Calculations on SnSiAs2 [I-42d] with PBEsol yield a lowest Γ-point phonon frequency excluding acoustic modes (imaginary reported as negative) of 31.93 cm^-1.